Computed values

ordered Hf0.5Zr0.5O2 (Pc, monoclinic), substitutional cobalt on the hafnium site (CoHf), polar orthorhombic phase, Hf and Zr in alternate (001) planes, charge +1, spin 1, about C1 symmetry, nucleus: Hf with 7 O at 2.01 to 2.55 Å, 4.09 Å from the atom with the most spin
functional: PBEsol on HSE06 geometries
remark: hardly checked against measurements for such a metal; a lower, rearranged state exists; the ground state is unsure; another electronic state than HSE06's; the isotropic part lacks core polarization
Hf-177 isotropic HFCC: -3.28 MHz
dipolar ¹⁷⁷Hf hyperfine coupling constant T (A∥ = a_iso + 2T): -0.12 MHz

monoclinic HfO2 (P21/c), Ca on Hf's site next to Ta on Hf's site, charge 0, spin 1/2, about C1 symmetry, nucleus: Hf with 7 O at 2.02 to 2.36 Å, 2.04 Å from the atom with the most spin
functional: HSE06 hybrid DFT
remark: this charge is never the stable one; the isotropic part lacks core polarization
Hf-177 isotropic HFCC: -26.5 MHz
dipolar ¹⁷⁷Hf hyperfine coupling constant T (A∥ = a_iso + 2T): -1.07 MHz